First-principles data

Within ωB97X-D3(BJ), the gas-phase reaction of Sn(N(CH$_3$)$_2$)4 with HI to form Sn(N(CH$_3$)$_2$)3I and HN(CH$_3$)$_2$ is found to have a R_Sn–N (reacting bond in reactant 1) of 2.01 Å, a Mayer bond order of the reacting Sn-N bond in the first reactant of 0.87, a q$_{Hirshfeld}$(Sn) in the first reactant of 0.66 e, a reacting H-I bond distance in reactant 2 of 1.61 Å and a Mayer bond order of the reacting H-I bond in the second reactant of 0.99.